| compound | case | functional | remark | ⁷¹Ga quadrupole coupling constant (C_Q) [MHz] | quadrupole asymmetry parameter η |
|---|---|---|---|---|---|
| underdense amorphous InGaZnO4 of density 4.75 g/cm³ | Ga atom (bonded to 4 O; 3.46 Å from the defect) at an O vacancy holding two H (charge 0; as two H on metals; the missing O was bonded to 1 In and 3 Zn; nearest metals Zn at 1.9 Å, In at 2.0 Å, Zn at 2.1 Å, Zn at 2.9 Å and Zn at 3.1 Å) | r²SCAN | such values missed their lab check; a learned potential made the glass; the sign means little, as η is near 1 | 32.3 | 0.92 |